Compound  Space group  Functional  Enthalpy of formation [eV atom⁻¹]
ordered PdGe0.5Si0.5  #99  DFT (PBEsol)  -0.51